formula; case; functional; remark; areal number density of film Zr to electrode Ta contacts [per nm²]; minimum distance between Zr in the film and Ta in the electrode [Å]; mean interfacial bond length between film Zr and electrode Ta [Å]
shorted metal-ferroelectric-metal structure of Pca2_1 Hf0.5Zr0.5O2(001) with Ta-terminated TaN(111) as top and bottom electrodes; 8 cation planes thick, ordered alloy, rock-salt TaN strained to fit the film, abrupt single-domain model, polarization counted from cubic fluorite, with 1 O added for each outermost cation at its top interface, polarized toward the top interface, at the interface that the polarization points away from; r2SCAN+rVV10; "not checked against measurements; an electrode reconstructed"; 13.9; 2.94; 3.45